DFT results

| crystal | space group | system | theory | remark | result |
|---|---|---|---|---|---|
| Na₂O | #224 | - | SevenNet-l3i5 (machine-learned potential) | without LO-TO splitting | highest phonon wavenumber at q = 0 (without LO–TO splitting) 422 cm⁻¹ |
| In₂Al₃NAs₄ | #160 | - | GFN1-xTB (tight binding) | - | cell volume per atom 21.6 A^3/atom |
| CaCo₂Ge₂ | #139 | - | DFT-PBE | - | density of states N(E) averaged over approximately E_F ± 0.2 eV 0.450 states/eV per atom |
| BaSnHf₂O₆ | #123 | - | LAK | - | hole conductivity effective mass (directional harmonic mean) 0.566 m₀ |
| 2H-SiC | P63mc | +0.75% biaxial strain in the (10-10) plane | DFT-PBEsol | - | energy relative to the unstrained structure 1.944 meV per atom; ⟨σ_∥⟩ (tension positive) 4.045 GPa |
| Pb6S5Te | P3m1 | - | DFT-PBE | - | average electron effective mass 0.28 m₀ |
| ordered NiGe₀.₂₅Si₀.₇₅ | #146 | - | DFT (r2SCAN) | - | density of states N(E) averaged over approximately E_F ± 0.2 eV 0.331 states/eV per atom |
| ZrVN2 | R-3m | - | DFT-PBEsol | - | density ρ 7.000 g cm⁻³; mean NN distance 2.134 Å; unit-cell edge length a 3.086 Å; cell parameter along the c axis 14.68 Å; mean bond length between the V site and its 6 nearest neighbours 2.106 Å |
| ordered AlP₀.₅As₀.₂₅Sb₀.₂₅ | #25 | at 8 GPa | LDA+SOC | - | cell volume per atom 20.7 A^3/atom |
| TiO₂ | #180 | +1% biaxial strain in the (10-10) plane | DFT-PBE | - | energy relative to the unstrained structure 0.966 meV per atom; ⟨σ_∥⟩ (tension positive) 0.875 GPa |
| Ca₃GeAs | #221 | - | SevenNet-0 (machine-learned potential) | - | formation energy per atom -0.58 eV per atom |
| Pb₂SnTiO₆ | #123 | - | MACE-MPA-0 (machine-learned potential) | - | lowest ω_opt(Γ) (< 0 if imaginary) -166.2 cm⁻¹ |